Computed values

LaYFe2CSi2 [Cm], +2.4% uniaxial strain along [010] by r2SCAN → volume per atom 16.6 Å³/atom
Sn4SeS3 [Cm], Cm order with 50% unlike pairs by r²SCAN+rVV10 → cell length a 8.656 Å, unit-cell edge length b 8.096 Å, cell length c 6.197 Å, crystal density 5.399 g/cm3, ⟨d_NN⟩ 2.651 Å
Zr2V2S7Se [Cm] by HSE06 → total magnetic moment per atom 0.17 μB per atom
RbKPb2P2 [P3m1] by r²SCAN+SOC → electron band mass 0.28 m0